{"compound": "CrPAs", "space_group": "C2/m", "method": "r2SCAN meta-GGA", "electronic density of states near the Fermi level (within about 0.2 eV) [states/eV per atom]": 0.204}
{"compound": "TiAg3", "space_group": "Pm-3m", "method": "DFT-LDA", "electronic density of states near the Fermi level (within about 0.2 eV) [states/eV per atom]": 1.412, "spin polarization around the Fermi energy [%]": 52.77, "highest spin moment of any atom [μB]": 1.420}
{"compound": "KNi2Se2(100)", "space_group": "I4/mmm", "system": "slab thickness = 5.8 Å", "method": "r2SCAN meta-GGA", "electronic density of states near the Fermi level (within about 0.2 eV) [states/eV per atom]": 1.103}
{"compound": "ZrNbSi2", "space_group": "R-3m", "system": "(11-20) surface, 7.4 Å film", "method": "DFT (PBE)", "electronic density of states near the Fermi level (within about 0.2 eV) [states/eV per atom]": 0.683}
{"compound": "Co2B(101)", "space_group": "I4/mcm", "system": "slab thickness = 4.8 Å", "method": "DFT (PBEsol)", "electronic density of states near the Fermi level (within about 0.2 eV) [states/eV per atom]": 1.231, "spin polarization around the Fermi energy [%]": -67.78, "highest spin moment of any atom [μB]": 1.137}
{"compound": "ordered NiP0.5As0.5", "space_group": "P-6m2", "method": "r2SCAN meta-GGA", "electronic density of states near the Fermi level (within about 0.2 eV) [states/eV per atom]": 0.417, "mean Fermi velocity ⟨v_F⟩ [10⁵ m/s]": 6.228}
{"compound": "ordered W0.5Mo0.5(001)", "space_group": "Imma", "system": "slab thickness = 13.5 Å", "method": "DFT (PBEsol)", "remark": "doubtful", "electronic density of states near the Fermi level (within about 0.2 eV) [states/eV per atom]": 0.672}
{"compound": "WNbO4(010)", "space_group": "Cmmm", "system": "slab thickness = 10.6 Å", "method": "optB88-vdW", "electronic density of states near the Fermi level (within about 0.2 eV) [states/eV per atom]": 0.456}
{"compound": "MgCuO2", "space_group": "Pmn21", "method": "DFT (PBE)", "electronic density of states near the Fermi level (within about 0.2 eV) [states/eV per atom]": 0.657, "spin polarization around the Fermi energy [%]": -49.90, "highest spin moment of any atom [μB]": 0.463}
{"compound": "NiAg", "system": "(110) film, about 8 Å thick, with Cu for the outermost Ag", "method": "DFT (PBEsol)", "electronic density of states near the Fermi level (within about 0.2 eV) [states/eV per atom]": 1.475, "spin polarization around the Fermi energy [%]": -72.28, "highest spin moment of any atom [μB]": 0.443}
{"compound": "PtPdGeSi", "space_group": "P21/m", "method": "r2SCAN meta-GGA", "electronic density of states near the Fermi level (within about 0.2 eV) [states/eV per atom]": 0.241}
{"compound": "Fe2PtNi(110)", "space_group": "Pmmm", "system": "slab thickness = 6.3 Å", "method": "DFT-LDA", "electronic density of states near the Fermi level (within about 0.2 eV) [states/eV per atom]": 0.879, "spin polarization around the Fermi energy [%]": -67.39, "highest spin moment of any atom [μB]": 2.841}